Calculations on the (111) surface of BaRh2 (Fd-3m) (ending in half a plane of Rh over Ba) with r²SCAN yield an outer atoms move out from slab middle (Rh) of -0.66 Å.

With r²SCAN, we obtain for the (010) monoclinic Ca3AlN3 surface (P21/c, no. 14) (terminated by 2 Ca, with Ca beneath) an outer atoms move out from slab middle (Ca) of -0.15 Å.